We ran rev-vdW-DF2 on GaAlNSb (R3m) and found that its a-axis length is 3.161 Å, its c-axis length is 25.75 Å, its D_calc is 5.198 g cm⁻³ and its average nearest-neighbor distance ⟨d_NN⟩ is 2.121 Å. When Fe₂Pt₃PdNi₂ (Pmm2) (fixed Fe₂Co₃PdNi₂ cell) is calculated with WC, the magnetization M is 1.08 μB/atom. We ran PBE0@PBE on Mg₂ZnO₃ (Immm) (under biaxial strain of +1.5% in the (001) plane) and found that its computed band-gap energy is 5.34 eV. When HfCrN₂ (P4/mmm) is calculated with RPBE, the DOS within ~0.2 eV of E_F is 0.365 states/eV per atom, the Fermi velocity averaged over the Fermi surface is 5.454 10⁵ m/s, the spin polarisation of the electronic states near the Fermi level is 34.27 % and the highest spin moment of any atom is 2.739 μ_B.